Computed values

Calculations on SnMgGeTe3 (No. 156) with r²SCAN+rVV10 yield a magnetic moment of 0.00 μB/atom.
Calculations on CoLi2P2 (No. 115) with r2SCAN meta-GGA (remark: the magnetic order is undecided) yield a magnetic moment of 0.11 μB/atom.
Calculations on TiCeO4 (No. 141) with r²SCAN+rVV10 yield a magnetic moment of 0.00 μB/atom.
With r2SCAN meta-GGA, we obtain for Zn2Sc (No. 194) a magnetic moment of 0.00 μB/atom.
Calculations on Ga5ZnSe6 (No. 164) with r²SCAN+D4 yield a magnetic moment of 0.00 μB/atom.
Calculations on Ti(SeO3)2 (P-3) with r²SCAN+D4 yield a magnetic moment of 0.00 μB/atom.
Calculations on InScNa2O4 (No. 166) with r²SCAN+rVV10 yield a magnetic moment of 0.00 μB/atom.
Calculations on tin telluride (No. 194) with r²SCAN+rVV10 yield a magnetic moment of 0.00 μB/atom.
With DFT (PBEsol), we obtain for TiNbRu2 (Fm-3m) a magnetic moment of 0.00 μB/atom.
With r²SCAN+rVV10, we obtain for Ti5AlC3H (R3m) a magnetic moment of 0.00 μB/atom.
With DFT (PBEsol), we obtain for Sc3Ga3Al2O12 (Ia-3d) a magnetic moment of 0.00 μB/atom.
Calculations on CaLiAs (No. 62) with r2SCAN meta-GGA yield a magnetic moment of 0.00 μB/atom.
With r2SCAN meta-GGA, we obtain for PtSrH4 (No. 71) a magnetic moment of 0.00 μB/atom.
With r2SCAN meta-GGA, we obtain for K3Na(SO4)2 (P-3m1) a magnetic moment of 0.00 μB/atom.
Calculations on Ta2Te3 (No. 12) with optB86b-vdW yield a magnetic moment of 0.00 μB/atom.
With DFT (PBE), we obtain for Rh5Ti3 (No. 65) a magnetic moment of 0.00 μB/atom.
Calculations on Ti2O7C2 (No. 10) with r²SCAN+rVV10 yield a magnetic moment of 0.00 μB/atom.
With r2SCAN meta-GGA, we obtain for Al2BaGe2 (No. 139) a magnetic moment of 0.00 μB/atom.
Calculations on PbTl2Rh3 (No. 191) with DFT (PBEsol) yield a magnetic moment of 0.00 μB/atom.
With r2SCAN meta-GGA, we obtain for IrNiCa2N2 (No. 47) a magnetic moment of 0.00 μB/atom.
With r²SCAN+rVV10, we obtain for ordered K0.25Na1.75BeI4 (No. 6) a magnetic moment of 0.00 μB/atom.
Calculations on PbMg4CaGe2 (No. 123) with r2SCAN meta-GGA yield a magnetic moment of 0.00 μB/atom.
With r2SCAN meta-GGA, we obtain for Pb7Li3 (No. 186) a magnetic moment of 0.00 μB/atom.
With rev-vdW-DF2, we obtain for PtTeSe (No. 156) a magnetic moment of 0.00 μB/atom.